Simulation summary

Si3Ge (P-4m2) with In on 4.17% of the Si sites (1.5×10²¹ cm⁻³), ordered alloy, periodic array of neutral dopants, site beside 2 Si and 2 Ge, at the undoped r2SCAN lattice, site symmetry mm2, no spin-orbit coupling by r²SCAN (remark: the same calculation in HSE06 missed its lab check; another form is close in energy, and other methods may prefer it) => m_opt (pristine host, rigid-band model, equal hole density) 0.373 m_0, unscreened plasma energy of the undoped host in the rigid-band approximation at the same hole concentration 2.36 eV
a free-standing (101) film of 6 cation layers cut from tetragonal (P42/nmc) HfO2, indexed on a 3.6 × 3.6 × 5.2 Å cell, 1×2 cell, bare, doped with 2 Y for Hf and 1 O vacancy per 89 Å² cell, dopants in the second cation layer by one-shot HSE06 on r2SCAN+rVV10 orbitals and geometries (remark: the same calculation in r2SCAN+rVV10 missed its lab check; the doped film is only metastable; the doped film is only metastable with the dopants in the middle) => energy change on moving Y from the middle of the film to this layer (negative if favorable) -0.530 eV per Y
InP in F-43m, Si on In's site at the In core of the 30° Shockley partial, Burgers vector 1/6⟨112⟩, line along ⟨110⟩, glide plane (111), core structure: glide set, with its core atoms paired along the line, one defect per 16.7 Å of line by HSE06 on r2SCAN geometries (remark: not checked against measurements) => most stable charge state at the dislocation core with the Fermi level 65% of the way up the gap 1 e, lowest-formation-energy charge state in the bulk crystal, E_F − E_V = 65% of E_g 1 e
N migration along the Ti-terminated Rh(111)/TiN(111) coincidence interface, 16:13 surface unit cells, twist angle 13.9°, in-plane strain in TiN of -0.4% and -0.4% by PBEsol (remark: the same calculation in r2SCAN missed its lab check; an idealized interface) => energy penalty for substitutional occupancy by N relative to its most stable state there 1.39 eV, energy difference between interstitial N and the most stable state of N there 0.00 eV
gaseous CF2O, 10 Pa in 100 Pa of N2 by unimolecular rate theory on PBE0-D3(BJ) (remark: the same calculation in ωB97M-V missed its lab check on main-group rates) => log10 of an upper bound on the total one-step unimolecular decomposition rate in s⁻¹ at 100 °C -57.1, log10 of an upper bound on the total one-step unimolecular decomposition rate in s⁻¹ at 200 °C -42.4, log10 of an upper bound on the total one-step unimolecular decomposition rate in s⁻¹ at 300 °C -32.9, log10 of an upper bound on the total one-step unimolecular decomposition rate in s⁻¹ at 400 °C -26.2
HfSiO4 in I41/amd, S replacing O by r²SCAN => S–Si nearest-neighbour bond length for charge -2 2.34 Å, sulfur displacement from the lattice site in the -2 charge state 0.25 Å
a shorted capacitor of tetragonal (P4mm) KNbO3 (001) between SrO-ended SrRuO3(001) electrodes, 17 cation planes thick, ending in NbO2, cubic perovskite SrRuO3 strained to fit the film, abrupt single-domain model, planes counted from the interface that the polarization points away from by r2SCAN+rVV10 (remark: not checked against measurements) => average cation charge from Bader analysis in cation layer 7 2.86 e, average cation charge from Bader analysis in cation layer 8 0.83 e, average cation charge from Bader analysis in cation layer 9 2.86 e, average cation charge from Bader analysis in cation layer 10 0.83 e, average cation charge from Bader analysis in cation layer 11 2.86 e, average cation charge from Bader analysis in cation layer 12 0.83 e
the gas-phase dissociative ionization e⁻ + Ir(CO)(PF3) → Ir(PF3) + CO⁺ + 2 e⁻ by r2SCAN-D4//ωB97X-D3(BJ) (remark: not checked against measurements) => thermochemical threshold at 0 K 16.09 eV